Calculated properties

formula; symmetry; case; functional; cleavage energy [J m⁻²]
ordered Sn0.5Ge0.5Se; Pmc21, No. 26; atomically thin sheet, 2-layer stack; DFT-LDA; 0.49